Computed values

Formula	Space group	Functional	Result
Rb2LaScS4	P2/m	r²SCAN	ΔE_f -2.07 eV atom⁻¹
NaAgF2	P21/m, #11	r²SCAN	bulk modulus B_0 65 GPa